Simulation summary

1. ordered Ta0.25Nb0.75Co (I4mm): HISS calculated band gap 0.0 eV